Computed values

unsupported (111) nanosheet comprising 5 cationic layers of orthorhombic Pca21-HfO₂, P ∥ c, 3 H₂O(ads) per face, 45 Å² cell by LDA on r2SCAN+rVV10 geometries (remark: not checked against measurements) => polymorph energy of the bulk from which the slab was cut, measured from the monoclinic (P21/c) bulk 48.6 meV per cation